First-principles data

At the r2SCAN+rVV10 level, Y4OsCl4 in C2/c, No. 15 shows a cohesive energy including spin-orbit coupling of 5.19 eV/atom. According to r2SCAN, ordered Rb1.5Na0.5IrO4 in C2/m, No. 12 has a cohesive energy including spin-orbit coupling of 3.95 eV/atom.